{"formula": "InSb/SiO2 interface", "xc": "dielectric-dependent PBE0", "remark": "a learned potential made the glass; this method failed its lab check", "calculated insulator band gap [eV]": 9.830}
{"formula": "amorphous Al0.7Si0.3O1N0.43 on GaN", "xc": "dielectric-dependent PBE0", "remark": "a learned potential made the glass", "calculated insulator band gap [eV]": 6.119}
{"formula": "InGaP2/Ho0.8Mg0.2O1.4 interface", "xc": "dielectric-dependent PBE0", "remark": "a learned potential made the glass; this method failed its lab check; 4f levels left out", "calculated insulator band gap [eV]": 5.538}
{"formula": "4H-SiC/Hf0.6Sc0.4O1.8 interface", "xc": "dielectric-dependent PBE0", "remark": "a learned potential made the glass", "calculated insulator band gap [eV]": 6.074}